Simulation summary

1. monoclinic ZrO₂, nearest-neighbor C_O–Sr_Zr pair, in its lowest form at each charge: DFT-HSE06 (remark: a charge isn't stable at this strain; not checked against measurements) change in defect formation energy at +2% biaxial strain in the (001) plane for charge state 0 -298 meV